Computed values

Crystal  Symmetry  Functional  Largest atom-resolved magnetic moment [μB]  Magnetisation μ_0M [T]
AgGa7Si8O28  P1  r2SCAN  0.72  0.05